DFT results

monoclinic C₂₆H₁₂Br₄GaS₁₄ (P2₁/m, #11), +1.6% biaxial strain in the (001) plane | HSE06+D3(BJ) | calculated band gap Eg: 0.0 eV